Relaxed structures from a DFT study of Fe in place of Ti paired with a vacancy of O at the 180° domain wall on (100) in tetragonal BaTiO3

They can include metastable forms and reference structures, such as a clean host or a free molecule. Learned potentials proposed many of the starting structures, and made any amorphous part.

The defect with the wall at one place (Ba36FeO107Ti35, charge +1, net moment 5 μB), relaxed in r2SCAN+rVV10:
179
Lattice="8.3186 0 0 0 7.8106 0 -0.0004 0 35.1627" pbc="T T T"
Ba 4.152 0.018 0.002
Ba 8.309 0.018 0.003
Ba 4.152 3.925 0.002
Ba 8.309 3.925 0.003
O 2.122 0.019 1.95
O 6.28 0.018 1.952
O 0.111 1.971 1.959
Ti 1.939 1.972 1.963
O 4.268 1.971 1.959
Ti 6.097 1.972 1.96
O 2.122 3.924 1.951
O 6.281 3.924 1.951
O 0.111 5.877 1.959
Ti 1.939 5.877 1.961
O 4.269 5.877 1.959
Ti 6.097 5.877 1.96
Ba 4.093 0.018 3.911
Ba 8.25 0.018 3.911
O 2.116 1.971 3.912
O 6.276 1.972 3.912
Ba 4.093 3.925 3.911
Ba 8.25 3.925 3.911
O 2.116 5.877 3.912
O 6.276 5.876 3.912
O 2.115 0.019 5.87
O 6.274 0.019 5.867
O 0.111 1.972 5.866
Ti 1.933 1.971 5.86
O 4.268 1.972 5.866
Ti 6.091 1.971 5.862
O 2.115 3.924 5.868
O 6.274 3.924 5.868
O 0.111 5.877 5.866
Ti 1.933 5.877 5.862
O 4.269 5.877 5.867
Ti 6.092 5.877 5.862
Ba 4.094 0.018 7.818
Ba 8.251 0.018 7.817
O 2.117 1.973 7.827
O 6.276 1.971 7.824
Ba 4.094 3.925 7.818
Ba 8.251 3.925 7.817
O 2.117 5.875 7.827
O 6.276 5.877 7.824
O 2.123 0.019 9.786
O 6.282 0.018 9.785
O 0.113 1.971 9.774
Ti 1.94 1.971 9.758
O 4.269 1.971 9.774
Ti 6.097 1.972 9.764
O 2.123 3.923 9.791
O 6.281 3.924 9.783
O 0.112 5.877 9.774
Ti 1.941 5.878 9.764
O 4.269 5.877 9.774
Ti 6.098 5.877 9.764
Ba 4.154 0.018 11.727
Ba 8.311 0.018 11.726
O 2.07 1.965 11.748
O 6.23 1.972 11.74
Ba 4.154 3.925 11.727
Ba 8.311 3.925 11.725
O 2.07 5.883 11.747
O 6.229 5.875 11.738
O 2.019 0.02 13.72
O 6.179 0.019 13.69
Ti 2.197 1.974 13.663
O 4.025 1.972 13.696
Ti 6.362 1.973 13.673
O 8.193 1.972 13.696
O 2.017 3.923 13.692
O 6.178 3.923 13.695
Ti 2.199 5.875 13.677
O 4.027 5.876 13.696
Ti 6.36 5.877 13.673
O 8.191 5.877 13.695
Ba 0.042 0.017 15.628
Ba 4.199 0.02 15.633
Ba 0.046 3.927 15.636
Ba 4.195 3.924 15.635
O 6.171 5.879 15.645
O 2.021 2.002 15.681
O 6.175 1.969 15.652
O 2.023 5.845 15.675
O 2.013 0.018 17.571
O 6.184 0.021 17.601
Ti 2.185 1.962 17.578
O 4.01 1.976 17.616
Ti 6.364 1.979 17.572
O 8.189 1.98 17.599
O 6.177 3.923 17.593
Ti 2.195 5.891 17.601
O 4.022 5.874 17.602
Ti 6.353 5.874 17.568
O 8.185 5.87 17.588
O 2.015 3.92 17.723
Ba 4.229 0.02 19.517
Ba 4.234 3.937 19.533
Ba 0.004 3.954 19.541
O 6.18 5.867 19.53
Ba 8.284 7.808 19.501
O 1.98 1.792 19.636
O 6.187 1.983 19.552
O 2.013 6.029 19.614
O 6.192 0.039 21.493
O 3.974 1.898 21.494
O 8.246 1.925 21.494
Ti 6.387 1.96 21.493
Ti 2.16 2.135 21.493
O 2.053 3.91 21.493
O 6.195 3.908 21.493
Fe 2.231 5.783 21.493
O 4.118 5.934 21.493
Ti 6.308 5.887 21.493
O 8.151 5.918 21.493
O 1.98 1.792 23.351
O 6.186 1.983 23.435
Ba 0.003 3.954 23.446
O 2.012 6.028 23.373
Ba 4.228 0.019 23.469
Ba 4.233 3.937 23.453
O 6.179 5.868 23.457
Ba 8.283 7.807 23.486
O 2.013 3.92 25.264
O 2.011 0.018 25.415
O 6.182 0.022 25.385
Ti 2.183 1.962 25.408
O 4.008 1.976 25.37
Ti 6.362 1.979 25.414
O 8.187 1.98 25.387
O 6.175 3.923 25.393
Ti 2.193 5.891 25.386
O 4.02 5.874 25.384
Ti 6.351 5.873 25.419
O 8.183 5.87 25.399
O 2.017 2.001 27.306
O 6.171 1.97 27.335
Ba 0.044 3.927 27.349
O 2.019 5.845 27.311
O 6.167 5.88 27.342
Ba 0.039 0.017 27.357
Ba 4.196 0.02 27.353
Ba 4.192 3.924 27.351
O 2.019 0.02 29.263
O 6.18 0.02 29.292
Ti 2.198 1.974 29.323
O 4.021 1.972 29.292
Ti 6.362 1.972 29.313
O 8.187 1.972 29.292
O 2.018 3.923 29.29
O 6.179 3.924 29.288
Ti 2.2 5.874 29.309
O 4.022 5.877 29.293
Ti 6.36 5.876 29.313
O 8.186 5.876 29.293
O 2.02 1.966 31.235
O 6.18 1.973 31.244
O 2.021 5.882 31.236
O 6.179 5.875 31.245
Ba 0.043 0.018 31.256
Ba 4.204 0.018 31.257
Ba 0.043 3.925 31.257
Ba 4.204 3.925 31.258
O 2.018 0.02 33.202
O 6.178 0.019 33.203
Ti 2.2 1.971 33.222
O 4.027 1.971 33.201
Ti 6.361 1.972 33.215
O 8.19 1.971 33.201
O 2.018 3.924 33.197
O 6.178 3.924 33.205
Ti 2.2 5.877 33.216
O 4.028 5.877 33.201
Ti 6.361 5.877 33.215
O 8.19 5.877 33.201
O 2.07 1.973 35.156
O 6.229 1.971 35.159
O 2.069 5.876 35.156
O 6.229 5.877 35.159

The defect with the wall at one place (Ba36FeO107Ti35, charge +1, net moment 5 μB), relaxed in r2SCAN+rVV10:
179
Lattice="8.3186 0 0 0 7.8106 0 -0.0004 0 35.1627" pbc="T T T"
Ba 4.139 0.018 0.002
Ba 8.296 0.017 0.004
O 2.061 1.964 0.025
O 6.22 1.973 0.016
Ba 4.139 3.925 0.001
Ba 8.296 3.925 0.003
O 2.062 5.882 0.024
O 6.221 5.875 0.014
Ti 1.934 1.973 1.939
Ti 6.088 1.972 1.949
Ti 6.09 5.876 1.949
O 2.112 0.019 1.997
O 6.271 0.019 1.966
O 0.106 1.971 1.973
O 4.257 1.971 1.973
O 2.114 3.922 1.97
O 6.271 3.923 1.972
O 0.104 5.876 1.972
Ti 1.933 5.874 1.952
O 4.259 5.876 1.972
Ba 4.089 0.016 3.905
Ba 8.251 0.02 3.909
O 6.274 1.969 3.928
Ba 4.085 3.926 3.912
Ba 8.255 3.923 3.911
O 6.278 5.879 3.921
O 2.11 2 3.958
O 2.108 5.844 3.952
O 2.118 0.017 5.849
Ti 6.086 1.978 5.848
Ti 6.097 5.873 5.843
O 6.266 0.021 5.878
O 0.121 1.976 5.893
Ti 1.946 1.962 5.854
O 4.261 1.979 5.876
O 6.273 3.923 5.87
O 0.109 5.873 5.879
Ti 1.936 5.891 5.876
O 4.265 5.869 5.864
O 2.116 3.919 5.999
Ba 8.22 0.019 7.793
O 6.263 1.983 7.829
Ba 8.215 3.936 7.809
Ba 4.127 3.954 7.817
O 6.27 5.868 7.807
Ba 4.165 7.807 7.777
O 2.151 1.791 7.912
O 2.119 6.027 7.89
O 6.258 0.039 9.77
O 0.157 1.897 9.77
O 4.204 1.923 9.77
Ti 6.063 1.958 9.769
Ti 1.972 2.134 9.77
O 2.078 3.909 9.77
O 6.254 3.909 9.77
Fe 1.9 5.782 9.77
O 0.014 5.934 9.77
O 4.298 5.918 9.77
Ti 6.142 5.885 9.769
O 2.152 1.791 11.628
O 2.119 6.027 11.649
Ba 8.221 0.019 11.745
O 6.264 1.983 11.711
Ba 8.216 3.936 11.729
Ba 4.128 3.954 11.722
O 6.271 5.868 11.734
Ba 4.166 7.807 11.762
O 2.118 3.919 13.54
O 0.123 1.976 13.647
O 2.12 0.017 13.691
O 6.267 0.021 13.662
Ti 1.948 1.961 13.684
O 4.263 1.98 13.664
Ti 6.088 1.978 13.69
O 6.275 3.923 13.67
O 0.111 5.873 13.66
Ti 1.938 5.891 13.662
O 4.267 5.869 13.675
Ti 6.099 5.873 13.694
Ba 4.092 0.016 15.633
Ba 8.253 0.02 15.629
O 2.114 2 15.582
O 6.279 1.969 15.611
Ba 4.087 3.926 15.626
Ba 8.257 3.923 15.627
O 2.112 5.844 15.587
O 6.282 5.879 15.619
O 2.112 0.019 17.539
O 6.27 0.019 17.569
O 0.111 1.971 17.569
Ti 1.933 1.973 17.598
O 4.262 1.971 17.568
Ti 6.087 1.972 17.588
O 2.113 3.922 17.566
O 6.271 3.923 17.564
O 0.109 5.876 17.569
Ti 1.931 5.874 17.585
O 4.264 5.876 17.569
Ti 6.09 5.876 17.588
Ba 4.088 0.017 19.532
Ba 8.245 0.018 19.533
O 2.111 1.965 19.511
O 6.27 1.972 19.52
Ba 4.088 3.925 19.533
Ba 8.245 3.924 19.534
O 2.111 5.882 19.512
O 6.271 5.875 19.522
O 2.114 0.018 21.478
O 6.271 0.018 21.48
O 0.104 1.971 21.477
Ti 1.932 1.971 21.498
O 4.259 1.971 21.477
Ti 6.088 1.971 21.491
O 2.113 3.923 21.473
O 6.272 3.923 21.482
O 0.103 5.876 21.477
Ti 1.932 5.877 21.491
O 4.26 5.876 21.477
Ti 6.089 5.877 21.49
Ba 4.141 0.018 23.442
Ba 8.298 0.018 23.441
O 2.062 1.972 23.432
O 6.221 1.97 23.435
Ba 4.141 3.924 23.442
Ba 8.298 3.924 23.441
O 2.062 5.875 23.433
O 6.221 5.876 23.436
O 2.01 0.018 25.389
O 6.17 0.018 25.391
Ti 2.193 1.972 25.401
O 4.02 1.971 25.398
Ti 6.353 1.972 25.399
O 8.182 1.971 25.398
O 2.01 3.923 25.39
O 6.17 3.923 25.39
Ti 2.192 5.877 25.399
O 4.021 5.876 25.398
Ti 6.353 5.877 25.399
O 8.182 5.876 25.398
Ba 0.038 0.018 27.35
Ba 4.2 0.018 27.35
Ba 0.038 3.924 27.35
Ba 4.2 3.924 27.35
O 2.015 1.97 27.351
O 6.174 1.971 27.351
O 2.015 5.876 27.351
O 6.174 5.875 27.351
O 2.016 0.018 29.309
O 6.176 0.018 29.306
Ti 2.198 1.971 29.299
O 4.02 1.971 29.305
Ti 6.359 1.971 29.301
O 8.182 1.971 29.305
O 2.016 3.923 29.308
O 6.176 3.923 29.307
Ti 2.198 5.877 29.3
O 4.02 5.876 29.305
Ti 6.358 5.877 29.301
O 8.182 5.876 29.305
Ba 0.037 0.018 31.256
Ba 4.199 0.018 31.256
O 2.014 1.972 31.267
O 6.174 1.97 31.263
Ba 0.037 3.924 31.257
Ba 4.199 3.924 31.256
O 2.014 5.875 31.266
O 6.174 5.877 31.263
O 2.007 0.018 33.225
O 6.168 0.018 33.224
Ti 2.19 1.971 33.196
O 4.018 1.971 33.213
Ti 6.352 1.971 33.203
O 8.181 1.971 33.214
O 2.007 3.923 33.231
O 6.168 3.923 33.222
Ti 2.19 5.877 33.202
O 4.019 5.876 33.213
Ti 6.352 5.877 33.203
O 8.181 5.876 33.213

The defect with the wall at one place (Ba36FeO107Ti35, charge +1, net moment 5 μB), relaxed in r2SCAN+rVV10:
179
Lattice="8.3186 0 0 0 7.8106 0 -0.0004 0 35.1627" pbc="T T T"
Ba 4.147 0.018 0.001
Ba 8.304 0.018 0.001
O 2.066 1.971 0.002
O 6.226 1.971 0.002
Ba 4.147 3.924 0.001
Ba 8.304 3.924 0.001
O 2.066 5.877 0.002
O 6.226 5.876 0.002
O 2.117 0.019 1.959
O 6.276 0.018 1.957
O 0.107 1.971 1.962
Ti 1.935 1.971 1.952
O 4.264 1.971 1.962
Ti 6.093 1.971 1.955
O 2.117 3.923 1.958
O 6.276 3.924 1.958
O 0.107 5.876 1.962
Ti 1.935 5.876 1.954
O 4.264 5.876 1.962
Ti 6.093 5.877 1.955
Ba 4.09 0.018 3.91
Ba 8.247 0.018 3.909
O 2.112 1.972 3.921
O 6.272 1.97 3.917
Ba 4.09 3.924 3.91
Ba 8.247 3.924 3.909
O 2.113 5.875 3.92
O 6.272 5.877 3.917
Ti 1.93 1.971 5.85
O 2.112 0.019 5.875
O 6.271 0.019 5.874
O 0.108 1.971 5.87
O 4.265 1.971 5.87
Ti 6.088 1.971 5.857
O 2.112 3.923 5.881
O 6.271 3.924 5.872
O 0.108 5.877 5.87
Ti 1.931 5.877 5.856
O 4.265 5.877 5.869
Ti 6.088 5.876 5.858
Ba 4.092 0.018 7.817
Ba 8.249 0.017 7.817
O 2.114 1.965 7.839
O 6.273 1.973 7.83
Ba 4.092 3.924 7.816
Ba 8.249 3.925 7.817
O 2.115 5.883 7.838
O 6.273 5.875 7.828
Ti 1.942 1.973 9.749
O 2.124 0.02 9.817
O 6.277 0.019 9.784
O 0.114 1.971 9.779
O 4.263 1.972 9.779
Ti 6.094 1.972 9.76
O 2.123 3.922 9.787
O 6.279 3.924 9.79
O 0.114 5.876 9.779
Ti 1.943 5.874 9.763
O 4.263 5.876 9.777
Ti 6.093 5.876 9.76
Ba 4.15 0.019 11.727
Ba 8.311 0.017 11.716
O 6.226 1.969 11.742
Ba 4.146 3.924 11.73
Ba 8.316 3.926 11.723
O 6.224 5.88 11.735
O 2.067 2.002 11.772
O 2.069 5.843 11.767
O 2.012 0.017 13.66
O 6.186 0.021 13.691
Ti 2.185 1.962 13.67
O 4.015 1.975 13.712
Ti 6.365 1.979 13.665
O 8.196 1.981 13.695
O 6.176 3.923 13.683
Ti 2.195 5.891 13.693
O 4.028 5.875 13.698
Ti 6.355 5.873 13.661
O 8.192 5.869 13.684
O 2.018 3.919 13.814
Ba 4.233 0.019 15.611
O 6.193 1.984 15.646
Ba 4.238 3.936 15.626
Ba 0.008 3.954 15.634
O 6.186 5.868 15.623
Ba 8.289 7.807 15.594
O 1.985 1.79 15.73
O 2.018 6.029 15.708
O 6.196 0.039 17.587
O 3.978 1.898 17.587
O 8.25 1.924 17.587
Ti 6.39 1.959 17.586
Ti 2.163 2.134 17.587
O 2.056 3.909 17.586
O 6.199 3.909 17.587
Fe 2.235 5.782 17.587
O 4.121 5.934 17.587
Ti 6.311 5.886 17.586
O 8.155 5.918 17.587
O 1.983 1.792 19.445
O 6.189 1.983 19.529
Ba 4.236 3.936 19.546
Ba 0.006 3.954 19.539
O 2.015 6.027 19.466
Ba 4.231 0.019 19.562
O 6.182 5.868 19.551
Ba 8.287 7.807 19.579
O 2.015 3.919 21.358
O 2.013 0.017 21.508
O 6.184 0.021 21.479
Ti 2.185 1.961 21.501
O 4.01 1.976 21.464
Ti 6.364 1.978 21.507
O 8.189 1.98 21.481
O 6.177 3.923 21.487
Ti 2.195 5.891 21.479
O 4.022 5.874 21.478
Ti 6.353 5.873 21.512
O 8.185 5.87 21.493
Ba 4.197 0.02 23.446
O 2.018 2.001 23.399
O 6.172 1.97 23.429
Ba 0.045 3.927 23.443
Ba 4.193 3.923 23.444
O 2.021 5.845 23.405
O 6.169 5.879 23.436
Ba 0.04 0.016 23.451
O 2.019 0.019 25.356
O 6.18 0.019 25.386
Ti 2.198 1.973 25.415
O 4.021 1.971 25.386
Ti 6.362 1.972 25.405
O 8.187 1.972 25.386
O 2.018 3.922 25.383
O 6.179 3.923 25.381
Ti 2.2 5.874 25.402
O 4.022 5.876 25.387
Ti 6.36 5.876 25.406
O 8.186 5.876 25.387
Ba 0.042 0.017 27.349
Ba 4.204 0.018 27.35
O 2.019 1.965 27.328
O 6.178 1.973 27.337
Ba 0.042 3.925 27.35
O 2.019 5.882 27.329
O 6.177 5.875 27.339
Ba 4.204 3.924 27.351
O 2.021 0.019 29.292
O 6.181 0.019 29.293
Ti 2.202 1.97 29.314
O 4.024 1.971 29.297
Ti 6.364 1.971 29.307
O 8.187 1.971 29.296
O 2.021 3.923 29.287
O 6.181 3.924 29.295
Ti 2.202 5.877 29.308
O 4.025 5.877 29.297
Ti 6.363 5.876 29.307
O 8.187 5.877 29.297
O 2.02 1.972 31.246
O 6.179 1.97 31.249
O 2.02 5.875 31.247
O 6.179 5.877 31.249
Ba 0.043 0.018 31.256
Ba 4.205 0.018 31.256
Ba 0.043 3.924 31.255
Ba 4.205 3.924 31.256
O 2.015 0.019 33.208
O 6.175 0.018 33.21
Ti 2.198 1.971 33.212
O 4.025 1.971 33.204
Ti 6.358 1.971 33.209
O 8.187 1.971 33.204
O 2.015 3.923 33.209
O 6.175 3.924 33.209
Ti 2.198 5.876 33.21
O 4.026 5.876 33.204
Ti 6.358 5.876 33.209
O 8.187 5.876 33.204

The defect with the wall at one place (Ba36FeO107Ti35, charge +1, net moment 5 μB), relaxed in r2SCAN+rVV10:
179
Lattice="8.3186 0 0 0 7.8106 0 -0.0004 0 35.1627" pbc="T T T"
Ba 4.146 0.018 0.001
Ba 8.304 0.018 0.002
O 2.066 1.971 0.002
O 6.225 1.971 0.002
Ba 4.146 3.924 0.001
Ba 8.304 3.924 0.002
O 2.066 5.877 0.002
O 6.225 5.876 0.002
O 2.115 0.018 1.959
O 6.274 0.018 1.957
O 0.105 1.971 1.962
Ti 1.933 1.972 1.953
O 4.263 1.971 1.962
Ti 6.091 1.972 1.955
O 2.115 3.923 1.958
O 6.274 3.923 1.958
O 0.105 5.876 1.962
Ti 1.933 5.877 1.954
O 4.263 5.876 1.962
Ti 6.091 5.877 1.955
Ba 4.087 0.018 3.91
Ba 8.244 0.018 3.909
O 2.11 1.972 3.92
O 6.269 1.97 3.918
Ba 4.087 3.924 3.91
Ba 8.244 3.924 3.91
O 2.11 5.875 3.92
O 6.27 5.877 3.918
O 2.109 0.019 5.875
O 6.267 0.019 5.874
O 0.105 1.971 5.869
Ti 1.927 1.97 5.851
O 4.261 1.971 5.87
Ti 6.085 1.971 5.857
O 2.108 3.923 5.88
O 6.267 3.924 5.872
O 0.105 5.877 5.87
Ti 1.927 5.877 5.857
O 4.261 5.877 5.87
Ti 6.085 5.876 5.858
Ba 4.087 0.018 7.817
Ba 8.243 0.017 7.816
O 2.11 1.965 7.838
O 6.27 1.973 7.83
Ba 4.087 3.924 7.816
Ba 8.243 3.925 7.816
O 2.111 5.883 7.837
O 6.27 5.875 7.829
O 2.111 0.02 9.812
O 6.267 0.019 9.781
O 0.108 1.971 9.78
Ti 1.93 1.973 9.75
O 4.259 1.972 9.78
Ti 6.084 1.973 9.76
O 2.111 3.922 9.783
O 6.267 3.923 9.786
O 0.109 5.876 9.78
Ti 1.932 5.874 9.762
O 4.259 5.876 9.78
Ti 6.084 5.877 9.76
Ba 4.089 0.02 11.719
Ba 8.249 0.016 11.716
O 6.271 1.969 11.738
Ba 4.085 3.923 11.726
Ba 8.252 3.927 11.721
O 6.272 5.879 11.733
O 2.107 2.003 11.768
O 2.113 5.844 11.763
O 2.12 0.021 13.66
O 6.273 0.019 13.691
O 0.105 1.977 13.687
Ti 1.933 1.961 13.664
O 4.262 1.978 13.694
Ti 6.096 1.98 13.659
O 6.277 3.925 13.684
O 0.115 5.872 13.681
Ti 1.949 5.891 13.686
O 4.256 5.872 13.679
Ti 6.09 5.875 13.656
O 2.124 3.916 13.819
Ba 4.187 0.02 15.61
O 6.241 1.983 15.642
Ba 4.195 3.938 15.633
Ba 8.28 3.952 15.621
O 6.23 5.866 15.62
Ba 8.245 7.808 15.588
O 2.022 1.782 15.729
O 2.06 6.035 15.705
O 6.195 0.039 17.582
O 3.982 1.902 17.589
O 8.259 1.921 17.589
Ti 6.393 1.96 17.586
Ti 2.159 2.135 17.587
O 2.053 3.909 17.58
O 6.202 3.907 17.584
Fe 2.231 5.782 17.586
O 4.13 5.929 17.585
Ti 6.313 5.888 17.586
O 8.163 5.919 17.588
O 1.988 1.794 19.447
O 6.195 1.982 19.527
Ba 4.24 3.936 19.545
Ba 0.009 3.954 19.538
O 6.188 5.868 19.55
O 2.021 6.027 19.466
Ba 4.235 0.019 19.561
Ba 8.291 7.807 19.579
O 2.019 3.921 21.358
O 2.017 0.018 21.508
O 6.188 0.021 21.478
Ti 2.189 1.96 21.501
O 4.014 1.976 21.464
Ti 6.368 1.978 21.507
O 8.193 1.98 21.482
O 6.18 3.923 21.485
Ti 2.199 5.889 21.48
O 4.026 5.874 21.478
Ti 6.356 5.873 21.512
O 8.189 5.87 21.492
Ba 4.201 0.02 23.446
O 2.022 2.001 23.4
O 6.176 1.97 23.428
Ba 0.048 3.927 23.443
Ba 4.197 3.923 23.444
O 2.024 5.845 23.405
O 6.172 5.879 23.435
Ba 0.043 0.016 23.451
O 2.022 0.019 25.357
O 6.182 0.019 25.385
Ti 2.201 1.974 25.415
O 4.023 1.971 25.386
Ti 6.365 1.972 25.406
O 8.19 1.971 25.386
O 2.021 3.922 25.384
O 6.182 3.923 25.38
Ti 2.202 5.875 25.402
O 4.024 5.876 25.387
Ti 6.363 5.876 25.406
O 8.188 5.876 25.386
Ba 0.044 0.018 27.349
Ba 4.206 0.018 27.35
O 2.021 1.965 27.329
O 6.18 1.973 27.336
O 2.021 5.882 27.33
O 6.179 5.875 27.338
Ba 0.044 3.925 27.35
Ba 4.206 3.925 27.351
O 2.022 0.019 29.292
O 6.183 0.019 29.292
Ti 2.204 1.971 29.314
O 4.026 1.971 29.297
Ti 6.365 1.971 29.308
O 8.189 1.971 29.296
O 2.022 3.923 29.287
O 6.183 3.924 29.294
Ti 2.204 5.877 29.308
O 4.026 5.876 29.297
Ti 6.364 5.876 29.308
O 8.188 5.877 29.296
O 2.021 1.972 31.246
O 6.18 1.97 31.248
O 2.021 5.875 31.247
O 6.18 5.877 31.249
Ba 0.044 0.018 31.256
Ba 4.205 0.018 31.256
Ba 0.044 3.924 31.256
Ba 4.205 3.924 31.256
O 2.015 0.019 33.208
O 6.175 0.018 33.209
Ti 2.198 1.971 33.212
O 4.026 1.971 33.204
Ti 6.358 1.971 33.21
O 8.187 1.971 33.204
O 2.015 3.924 33.209
O 6.175 3.923 33.209
Ti 2.198 5.876 33.21
O 4.026 5.876 33.204
Ti 6.358 5.877 33.21
O 8.187 5.876 33.204

The defect with the wall at one place (Ba36FeO107Ti35, charge +1, net moment 5 μB), relaxed in r2SCAN+rVV10:
179
Lattice="8.3186 0 0 0 7.8106 0 -0.0004 0 35.1627" pbc="T T T"
Ba 4.146 0.018 0.002
Ba 8.304 0.018 0.003
O 2.067 1.971 0.003
O 6.226 1.971 0.003
Ba 4.147 3.924 0.002
Ba 8.304 3.924 0.003
O 2.067 5.877 0.003
O 6.226 5.876 0.002
O 2.116 0.018 1.959
O 6.275 0.018 1.958
O 0.106 1.971 1.962
Ti 1.934 1.972 1.955
O 4.264 1.971 1.962
Ti 6.092 1.972 1.956
O 2.117 3.923 1.958
O 6.275 3.923 1.958
O 0.106 5.876 1.963
Ti 1.934 5.877 1.956
O 4.264 5.876 1.962
Ti 6.093 5.877 1.956
Ba 4.088 0.018 3.911
Ba 8.245 0.018 3.911
O 2.111 1.972 3.921
O 6.27 1.97 3.919
Ba 4.088 3.924 3.911
Ba 8.245 3.924 3.911
O 2.111 5.875 3.921
O 6.27 5.877 3.919
O 2.11 0.019 5.875
O 6.268 0.019 5.875
O 0.106 1.971 5.87
Ti 1.928 1.97 5.853
O 4.262 1.971 5.871
Ti 6.085 1.971 5.859
O 2.109 3.923 5.88
O 6.268 3.924 5.873
O 0.105 5.877 5.87
Ti 1.928 5.877 5.858
O 4.262 5.877 5.871
Ti 6.086 5.876 5.859
Ba 4.087 0.018 7.818
Ba 8.244 0.018 7.817
O 2.111 1.965 7.838
O 6.271 1.972 7.831
Ba 4.088 3.925 7.817
Ba 8.244 3.924 7.816
O 2.111 5.882 7.838
O 6.272 5.875 7.829
O 2.11 0.02 9.81
O 6.268 0.019 9.782
O 0.109 1.971 9.781
Ti 1.931 1.973 9.752
O 4.26 1.972 9.781
Ti 6.086 1.972 9.761
O 2.111 3.923 9.784
O 6.269 3.923 9.787
O 0.107 5.876 9.78
Ti 1.93 5.874 9.764
O 4.262 5.876 9.781
Ti 6.088 5.877 9.76
Ba 4.088 0.017 11.716
Ba 8.25 0.02 11.721
O 6.275 1.969 11.74
Ba 4.084 3.927 11.724
Ba 8.254 3.923 11.723
O 6.279 5.878 11.733
O 2.11 2.001 11.767
O 2.108 5.846 11.762
O 2.115 0.018 13.659
O 6.263 0.021 13.689
O 0.118 1.976 13.703
Ti 1.942 1.96 13.666
O 4.258 1.98 13.686
Ti 6.083 1.979 13.659
O 6.27 3.922 13.682
O 0.106 5.874 13.69
Ti 1.933 5.889 13.687
O 4.261 5.87 13.675
Ti 6.094 5.874 13.655
O 2.113 3.921 13.809
Ba 8.215 0.019 15.606
O 6.255 1.982 15.64
Ba 8.211 3.936 15.621
Ba 4.123 3.955 15.629
O 6.263 5.867 15.618
Ba 4.159 7.807 15.588
O 2.144 1.795 15.721
O 2.11 6.027 15.701
O 6.256 0.039 17.585
O 0.15 1.902 17.578
O 4.192 1.921 17.579
Ti 6.057 1.959 17.58
Ti 1.972 2.135 17.581
O 2.079 3.91 17.588
O 6.248 3.907 17.583
Fe 1.9 5.782 17.581
O 0.002 5.93 17.582
O 4.287 5.92 17.579
Ti 6.137 5.887 17.581
O 2.11 1.782 19.438
O 6.21 1.984 19.526
Ba 8.255 3.938 19.535
Ba 4.171 3.952 19.546
O 6.22 5.866 19.548
O 2.072 6.035 19.463
Ba 8.264 0.02 19.557
Ba 4.205 7.808 19.579
O 2.007 3.916 21.349
O 2.012 0.02 21.508
O 6.177 0.019 21.476
Ti 2.199 1.96 21.503
O 4.026 1.977 21.48
Ti 6.355 1.978 21.507
O 8.188 1.978 21.474
O 6.174 3.925 21.483
Ti 2.183 5.89 21.481
O 4.016 5.872 21.486
Ti 6.361 5.874 21.51
O 8.195 5.872 21.488
Ba 0.042 0.02 23.447
O 2.025 2.002 23.4
O 6.179 1.969 23.429
Ba 0.047 3.923 23.441
Ba 4.198 3.927 23.446
O 2.019 5.843 23.405
O 6.178 5.879 23.434
Ba 4.201 0.016 23.45
O 2.021 0.019 25.356
O 6.184 0.019 25.385
Ti 2.202 1.974 25.416
O 4.024 1.971 25.387
Ti 6.366 1.972 25.407
O 8.191 1.971 25.387
O 2.02 3.922 25.384
O 6.183 3.923 25.38
Ti 2.2 5.875 25.404
O 4.022 5.876 25.387
Ti 6.366 5.877 25.407
O 8.191 5.876 25.387
O 2.022 1.965 27.33
O 6.181 1.973 27.337
O 2.02 5.882 27.33
O 6.18 5.875 27.338
Ba 0.045 0.018 27.35
Ba 4.207 0.018 27.351
Ba 0.045 3.925 27.351
Ba 4.207 3.925 27.351
O 2.023 0.019 29.293
O 6.183 0.019 29.292
Ti 2.205 1.971 29.315
O 4.027 1.971 29.298
Ti 6.366 1.971 29.309
O 8.189 1.971 29.297
O 2.023 3.923 29.288
O 6.183 3.924 29.295
Ti 2.204 5.878 29.309
O 4.027 5.877 29.297
Ti 6.365 5.876 29.309
O 8.189 5.877 29.297
O 2.022 1.972 31.247
O 6.181 1.97 31.249
O 2.022 5.875 31.247
O 6.181 5.877 31.249
Ba 0.045 0.018 31.257
Ba 4.206 0.018 31.257
Ba 0.045 3.924 31.257
Ba 4.206 3.924 31.257
O 2.016 0.019 33.209
O 6.176 0.018 33.21
Ti 2.199 1.971 33.213
O 4.027 1.971 33.205
Ti 6.359 1.972 33.211
O 8.188 1.971 33.205
O 2.016 3.924 33.21
O 6.176 3.923 33.209
Ti 2.199 5.876 33.211
O 4.027 5.876 33.205
Ti 6.359 5.877 33.211
O 8.187 5.877 33.205
